Computed values

| Compound | Symmetry | Case | Theory | Remark | N(E) within ~0.4 eV of EF [states/eV per atom] |
|---|---|---|---|---|---|
| La4Ni3Sb8 | P-4m2, #115 | neutral point defect V(Ni) (site 2 of 3), 30-atom supercell | HSEsol | doubtful | 0.436 |
| HfZrV4 | F-43m | Mo substituting for Hf, 1 in 4 | DFT (r2SCAN) | - | 1.645 |
| LaY4Se5 | R-3m, #166 | neutral point defect Se(i), 30-atom supercell | DFT (PBEsol) | - | 0.445 |
| La3Pd2Ag | R-3c, #167 | - | DFT (r2SCAN) | - | 0.867 |
| ZrTa4C5 | I4/mmm, #139 | neutral point defect V(Zr), 50-atom supercell | r2SCAN+SOC | - | 0.271 |
| Y5SnTe4 | I4/m | neutral Sn interstitial, 30-atom cell | DFT (r2SCAN) | - | 0.382 |
| orthorhombic Ti3Sn | - | - | r2SCAN+rVV10 | - | 1.011 |
| RuAgO4 | C2/c, #15 | - | HSEsol | - | 0.255 |